Calculated properties

MgAgAuGeS4 (I-4); r2SCAN meta-GGA (remark: doubtful: the cell and its end members may not have kept one structure); MgAg2GeS4–MgAu2GeS4 mixing energy (I-4 endmembers as reference): -0.607 meV atom⁻¹